DFT results

MoAl5 (R-3c), Cu substituting for Mo, 1 in 8 | r²SCAN+D3(BJ)-ATM+SOC | DOS near EF (about ±0.4 eV): 0.287 states/eV per atom
HgCd2SSe2 (I-4m2), (100) surface, 8.5 Å slab | PET-MAD-S 1.6 (machine-learned potential) | surface energy per unit area: 0.32 J/m²